{"compound": "rock-salt InSe", "space_group": "Fm-3m, No. 225", "method": "r²SCAN", "bulk elastic modulus [GPa]": 58, "experiment": "bulk modulus = 51.2 GPa (rock-salt, high-pressure phase, extrapolated to zero pressure, powder XRD)"}
{"compound": "tetragonal CuMg2InS4", "space_group": "I-42m, No. 121", "method": "r²SCAN", "Cu 3d orbital occupancy per atom": 9.8, "occupied Cu 3d band center relative to the valence band maximum [eV]": -0.93, "In 5s orbital occupancy per atom": 1.0, "occupied In 5s band center relative to the valence band maximum [eV]": -7.06, "In 5p orbital occupancy per atom": 1.6, "S 3p orbital occupancy per atom": 5.1}
{"compound": "C13H9ClN2O2", "space_group": "P21", "method": "r²SCAN+rVV10", "energy separation between the two highest valence bands [eV]": 0.00}
{"compound": "orthorhombic Ca2Si", "space_group": "Pnma, No. 62", "method": "GW (G₀W₀@r²SCAN)", "theoretical smallest direct gap [eV]": 0.90, "spectral weight of the quasiparticle peak at the VBM": 0.72, "renormalisation factor Z at the conduction-band minimum": 0.74, "experiment": "band gap = 0.9 eV (298 K)"}
{"compound": "orthorhombic TaNbSi", "space_group": "Fmmm, No. 69", "method": "r²SCAN", "ΔE_f [eV per atom]": -0.62}
{"compound": "KIBr6", "space_group": "P1", "method": "r²SCAN+rVV10", "cell volume per atom [Å³ per atom]": 34.9}
{"compound": "monoclinic Tl3Y2CrS6", "space_group": "C2/m, No. 12", "method": "HSE", "theoretical band gap [eV]": 1.31}
{"compound": "tetragonal RbFeF4", "space_group": "P4/mmm, No. 123", "method": "r²SCAN+U", "electron density-of-states effective mass [mₑ]": 30, "electron effective density of states (Nc) at 300 K [cm⁻³]": 4.1e+21, "gap to the next-higher conduction band in the same spin channel [eV]": 0.12, "m_h* [mₑ]": 4.1, "DOS effective mass m*_DOS (holes) [mₑ]": 7.8, "N_V (300 K) [cm⁻³]": 5.5e+20}